DFT results

| formula | symmetry | system | functional | remark | result |
|---|---|---|---|---|---|
| AuGaSeTe | P-6m2 | - | rev-vdW-DF2 | - | density of states within about 0.2 eV of the Fermi level 0.386 states/eV per atom |
| LiHfPd2 | Fm-3m | - | r2SCAN | - | density of states within about 0.2 eV of the Fermi level 0.566 states/eV per atom; mean Fermi velocity 6.304 10⁵ m/s; shear modulus (Hill average) 15.65 GPa; Young's modulus (Hill average) 45.09 GPa; elastic constant C11 133.9 GPa; elastic constant C12 124.5 GPa |
| MoRu3 | Pmm2 | +1% uniaxial strain along [010] | SCAN | - | density of states within about 0.2 eV of the Fermi level 0.871 states/eV per atom; mean Fermi velocity 4.702 10⁵ m/s |
| TiRhCu | Cmcm | - | PBEsol | - | density of states within about 0.2 eV of the Fermi level 0.444 states/eV per atom |
| vanadium disulfide | R3m, No. 160 | - | rev-vdW-DF2 | - | density of states within about 0.2 eV of the Fermi level 0.834 states/eV per atom |
| Mg2ScWO6 | R3 | - | mBEEF | - | density of states within about 0.2 eV of the Fermi level 0.713 states/eV per atom |
| Pt4In | Imma | - | LDA | doubtful | density of states within about 0.2 eV of the Fermi level 0.600 states/eV per atom |
| CaSc2Pt3 | P4/mmm, No. 123 | +3% uniaxial strain along [001], other dimensions held | mBEEF | - | density of states within about 0.2 eV of the Fermi level 0.528 states/eV per atom |